DFT results

Boltzmann equation in r2SCAN run on triclinic Mg2AlF7 (P-1, triclinic), temperature: 300, grain: 20 finished: mean κ_lat at T = 300 K obtained by solving the phonon Boltzmann equation with r2SCAN force constants = 6.73 W m⁻¹ K⁻¹, κ_lat along the lowest-conductivity axis (T = 300 K, BTE, r²SCAN) = 5.16 W m⁻¹ K⁻¹, lattice thermal conductivity anisotropy ratio κ_max/κ_min at 300 K (BTE, r2SCAN) = 1.54, average phonon linewidth-to-frequency ratio at 300 K from the Boltzmann transport equation with r2SCAN = 1.81 %, relative coherence contribution to the lattice thermal conductivity at 300 K (BTE, r2SCAN) = 9.96 %, r²SCAN κl,avg at T = 300 K and grain size d = 20 nm = 3.4 W m⁻¹ K⁻¹
DFT-r2SCAN run on monoclinic ordered CsHg0.75Zn0.25InTe3 (C2/c, monoclinic) finished: shear modulus G = 8 GPa, Young's modulus = 22 GPa
DFT-PBEsol run on Mg3Ag (Pm-3m) finished: formation energy = -0.10 eV/atom
r2SCAN+rVV10 run on MgHg2In6P5S4 (I-4m2) finished: shear modulus G = 18 GPa, Young's modulus = 50 GPa
DFT-r2SCAN run on trigonal Ta7Ru5 (P-3m1, trigonal) finished: formation energy = -0.34 eV/atom
DFT-r2SCAN run on tetragonal HfNbC2 (I41/amd, tetragonal) finished: formation energy = -0.87 eV/atom
DFT-r2SCAN run on chalcopyrite BeSiAs2, temperature: 300 finished: κL along the highest-κ direction at 300 K (r2SCAN, BTE) = 124.53 W m⁻¹ K⁻¹, isotopically pure average lattice thermal conductivity at 300 K (r2SCAN, BTE) = 124.71 W m⁻¹ K⁻¹, proportion of heat-carrying phonon scattering due to four-phonon interactions in an r2SCAN BTE calculation at 300 K = 14.1 %, MFP below which phonons contribute 50% of κ_lat at 300 K (r²SCAN, BTE) = 379.4 nm, κ_lat along the a axis at 300 K from the phonon Boltzmann equation in r2SCAN = 123.01 W m⁻¹ K⁻¹, b-axis lattice thermal conductivity at 300 K from the Boltzmann transport equation with r2SCAN = 123.01 W m⁻¹ K⁻¹
r2SCAN+rVV10 run on zircon-type terbium chromate(V) finished: formation energy = -2.89 eV/atom
DFT-r2SCAN run on LiCuSi (Pnma) finished: plasma energy (minimum over polarisation directions) = 3.96 eV, principal plasma energy ratio ħω_p,mid/ħω_p,max = 0.87, total solar absorptance of a smooth, flat surface = 31 %, T_vis (daylight, 10 nm thick film) = 25 %, plasmonic quality factor −ε1/ε2 at 532 nm = 0.89, R(532 nm) = 70 %
phonons alone in r2SCAN, at 300 K run on Hf2O3 (P-4m2) finished: electron mean free path λ at 300 K (r2SCAN) = 4.1 nm
DFT-r2SCAN run on (21-30)-oriented trigonal CdBe5Se6 surface (P31m, trigonal) finished: surface energy γ = 0.43 J/m^2
r2SCAN+rVV10 run on monoclinic Zn2AuInSn2Te8 (C2/m, monoclinic) finished: V/N = 30.6 Å³/atom
DFT-HSE06 run on rhombohedral calcium nitride (Ca3N2) (R-3c, rhombohedral) finished: calculated direct band gap = 1.83 eV; vs measured: Ca3N2 (α, anti-bixbyite, Ia-3): band gap 1.55 eV
DFT-PBEsol run on SmNi2Si2 (I4/mmm), (001) surface, no spin finished: surface energy γ = 1.88 J/m^2
a learned potential, at 300 K with vibrations, on a structure that the potential relaxed and DFT didn't run on cubic Pm3Pd20Ge6 (Fm-3m, cubic) finished: V(300 K) from an ML potential including phonons = 16.42 Å³/atom
DFT-HSE06 run on AgGaGeSiP4 (I-4) finished: calculated direct band gap = 1.36 eV, calculated Eg^SOC = 1.24 eV